Simulation summary

compound & symmetry & method & remark & result \\
\hline
TiW$_5$ & No. 12 & PET-OMAD-S (machine-learned potential) & - & Hill shear modulus 98.36 GPa; VRH-averaged elastic modulus E 261.4 GPa; ν$_{VRH}$ 0.329; v$_L$ (polycrystal) 4.745 km/s; transverse wave speed c$_T$ in a polycrystalline solid 2.397 km/s; Debye temperature Θ$_D$ from the average sound velocity 320.0 K \\
Mg4PdPt2 & R-3m & MACE-MPA-0 (machine-learned potential) & - & Hill shear modulus 36.92 GPa; VRH-averaged elastic modulus E 96.08 GPa; elastic modulus C$_{11}$ 134.6 GPa; elastic modulus C$_{12}$ 61.73 GPa; elastic modulus C$_{13}$ 50.78 GPa; elastic modulus C$_{33}$ 130.4 GPa \\
ordered Cd$_{0.25}$Zn$_{0.75}$O & No. 8 & DFT (PBEsol) & - & Hill shear modulus 30.82 GPa; VRH-averaged elastic modulus E 85.67 GPa; ν$_{VRH}$ 0.390; v$_L$ (polycrystal) 5.333 km/s; transverse wave speed c$_T$ in a polycrystalline solid 2.265 km/s \\
V$_2$Pd$_3$Pt$_3$ & No. 47 & SevenNet-0 (machine-learned potential) & - & Hill shear modulus 54.49 GPa; VRH-averaged elastic modulus E 150.2 GPa; ν$_{VRH}$ 0.379; v$_L$ (polycrystal) 4.460 km/s; transverse wave speed c$_T$ in a polycrystalline solid 1.970 km/s; Debye temperature Θ$_D$ from the average sound velocity 269.2 K \\
Al$_3$As$_2$Sb & No. 164 & PET-OMat-S (machine-learned potential) & - & Hill shear modulus 33.67 GPa; VRH-averaged elastic modulus E 87.07 GPa; elastic modulus C$_{11}$ 125.8 GPa; elastic modulus C$_{12}$ 52.32 GPa; elastic modulus C$_{13}$ 39.16 GPa; elastic modulus C$_{33}$ 119.7 GPa \\
Mn$_2$IrCo$_2$AuAl$_2$ & No. 74 & SevenNet-l3i5 (machine-learned potential) & doubtful: it relaxed to a cell whose proportions differ from the given one's by over 8% & Hill shear modulus 46.13 GPa; VRH-averaged elastic modulus E 127.5 GPa; ν$_{VRH}$ 0.382; v$_L$ (polycrystal) 4.855 km/s; transverse wave speed c$_T$ in a polycrystalline solid 2.124 km/s; Debye temperature Θ$_D$ from the average sound velocity 299.0 K \\
Sc$_2$Ti$_2$BiSb & No. 63 & MACE-MPA-0 (machine-learned potential) & - & Hill shear modulus 40.08 GPa; VRH-averaged elastic modulus E 102.3 GPa; highest Γ-point phonon frequency of the simulation cell 203.2 cm-1; total energy with respect to the I4mm-ordered phase 4.847 meV/atom; ν$_{VRH}$ 0.276; v$_L$ (polycrystal) 4.420 km/s \\
ScAl2GaN4 & Cmmm & SevenNet-l3i5 (machine-learned potential) & - & Hill shear modulus 104.2 GPa; VRH-averaged elastic modulus E 270.8 GPa; ν$_{VRH}$ 0.300; v$_L$ (polycrystal) 8.658 km/s; transverse wave speed c$_T$ in a polycrystalline solid 4.631 km/s; Debye temperature Θ$_D$ from the average sound velocity 724.6 K \\
HgZn$_4$SSe$_4$ & No. 160 & Stillinger-Weber (force field) & - & Hill shear modulus 26.33 GPa; VRH-averaged elastic modulus E 69.64 GPa; elastic modulus C$_{11}$ 99.86 GPa; elastic modulus C$_{12}$ 47.26 GPa; elastic modulus C$_{13}$ 46.02 GPa; elastic modulus C$_{33}$ 111.1 GPa \\
In7P2As3Sb2 & R3m & PET-OMat-S (machine-learned potential) & - & Hill shear modulus 22.42 GPa; VRH-averaged elastic modulus E 57.72 GPa; elastic modulus C$_{11}$ 78.51 GPa; elastic modulus C$_{12}$ 30.05 GPa; elastic modulus C$_{13}$ 25.54 GPa; elastic modulus C$_{33}$ 88.04 GPa \\
HfZrV2N4 & R3m & PET-OMat-S (machine-learned potential) & - & Hill shear modulus 127.1 GPa; VRH-averaged elastic modulus E 323.9 GPa; elastic modulus C$_{11}$ 390.9 GPa; elastic modulus C$_{12}$ 154.4 GPa; elastic modulus C$_{13}$ 165.4 GPa; elastic modulus C$_{33}$ 402.5 GPa \\
SrPd$_2$O$_6$ & No. 162 & PET-OMat-S (machine-learned potential) & - & Hill shear modulus 32.48 GPa; VRH-averaged elastic modulus E 86.64 GPa; elastic modulus C$_{11}$ 156.9 GPa; elastic modulus C$_{12}$ 89.44 GPa; elastic modulus C$_{13}$ 59.65 GPa; elastic modulus C$_{33}$ 94.28 GPa \\